Computed values

We ran r²SCAN on Sc3HfN (R-3m, #166) and found that its density ρ is 5.75 g/cm^3, its energy relative to the most stable decomposition products is 23 meV/atom, its atomization energy per atom is 5.51 eV atom⁻¹ and its N(EF) is 0.62 per eV per atom.
We ran r²SCAN on Ti4Co7Si4 (P42/nmc, #137) and found that its K0 is 208 GPa.
We ran r²SCAN on fergusonite-type NdTaO4 (remark: without LO-TO splitting) and found that its highest-frequency Γ mode without LO–TO splitting is 810 cm^-1.
We ran r2SCAN+U+rVV10 on Co2TiO3(TeO3) (P-3, #147) and found that its volume is 12.5 Å^3/atom.
When Hf3AsN3 (R3m, #160) is calculated with r²SCAN, the computed energy band gap is 0.00 eV.
When La6Sc4Ga3Al2BO24 (I-4, #82) is calculated with HSE, the volume is 12.8 Å^3/atom.
We ran r²SCAN on LiIn14RuO24 (P-1, #2) and found that its volume is 12.9 Å^3/atom.
We ran r²SCAN on GeSiSb2As2 (P3m1, #156) and found that its density ρ is 4.68 g/cm^3, its energy relative to the most stable decomposition products is 81 meV/atom and its atomization energy per atom is 3.21 eV atom⁻¹.